DFT results

formula	symmetry	system	method	mean nearest-neighbour (NN) distance of tantalum for a coordination number of 11 [Å]
TaTi	No. 47	1 + 1 superlattice	r2SCAN	2.941